{"compound": "Ag4Te2S", "space_group": "C2/m", "method": "HSE06", "calculated E_gap with SO coupling [eV]": 0.00}
{"compound": "Ca2PtAu3Al4", "space_group": "P-4m2", "method": "r2SCAN", "calculated E_gap with SO coupling [eV]": 0.00}
{"compound": "B2 LuAu", "space_group": "Pm-3m", "observed": "band gap 0 eV (CsCl type, a metal, no gap)", "method": "r2SCAN", "calculated E_gap with SO coupling [eV]": 0.00}
{"compound": "Ba2InSnS5", "space_group": "Cmc21", "method": "HSE06", "calculated E_gap with SO coupling [eV]": 0.00}
{"compound": "CoTeSe", "space_group": "P3m1", "method": "r2SCAN+rVV10", "calculated E_gap with SO coupling [eV]": 0.00}
{"compound": "Ca3PtIn5", "space_group": "P-62m", "method": "r2SCAN", "calculated E_gap with SO coupling [eV]": 0.00}
{"compound": "Ce3ThPu2N6", "space_group": "C2/m", "method": "r2SCAN", "calculated E_gap with SO coupling [eV]": 0.00}
{"compound": "YTa2Al4", "space_group": "I4/mmm", "method": "r2SCAN", "calculated E_gap with SO coupling [eV]": 0.00}
{"compound": "Sr3Sn4Sb", "space_group": "I4/mcm", "method": "r2SCAN", "calculated E_gap with SO coupling [eV]": 0.00}
{"compound": "HfMn4B2", "space_group": "Cmmm", "method": "r2SCAN", "calculated E_gap with SO coupling [eV]": 0.00}
{"compound": "Rh2Ir", "space_group": "I4/mmm", "method": "r2SCAN", "calculated E_gap with SO coupling [eV]": 0.00}
{"compound": "Ag2Pd14Te9", "space_group": "I4/m", "method": "HSE06", "calculated E_gap with SO coupling [eV]": 0.00}
{"compound": "Ca5Pb3", "space_group": "P63/mcm", "method": "r2SCAN", "calculated E_gap with SO coupling [eV]": 0.00}
{"compound": "ScTiSnN", "space_group": "P-3m1", "method": "HSE06", "calculated E_gap with SO coupling [eV]": 0.00}
{"compound": "Mg3Au13", "space_group": "P4mm", "method": "r2SCAN", "calculated E_gap with SO coupling [eV]": 0.00}
{"compound": "Ta5W", "space_group": "P4/mmm", "method": "r2SCAN", "calculated E_gap with SO coupling [eV]": 0.00}
{"compound": "Y2Fe3Sn5", "space_group": "C2/m", "method": "r2SCAN", "calculated E_gap with SO coupling [eV]": 0.00}
{"compound": "HfZrZn4", "space_group": "Immm", "method": "r2SCAN", "calculated E_gap with SO coupling [eV]": 0.00}
{"compound": "YbPd2As2", "space_group": "I4/mmm", "method": "HSE06", "calculated E_gap with SO coupling [eV]": 0.00}
{"compound": "Ti4Sb2N", "space_group": "I4/mmm", "method": "r2SCAN", "calculated E_gap with SO coupling [eV]": 0.00}
{"compound": "Ba2MgZnSb4", "space_group": "I-4m2", "method": "HSE06", "calculated E_gap with SO coupling [eV]": 0.00}
{"compound": "CoIrGa2", "space_group": "P4/mmm", "method": "r2SCAN", "calculated E_gap with SO coupling [eV]": 0.00}
{"compound": "Y2Cu2Sn", "space_group": "P4/mbm", "method": "r2SCAN", "calculated E_gap with SO coupling [eV]": 0.00}
{"compound": "BiPdPtO6", "space_group": "P-31c", "method": "HSE06", "calculated E_gap with SO coupling [eV]": 0.00}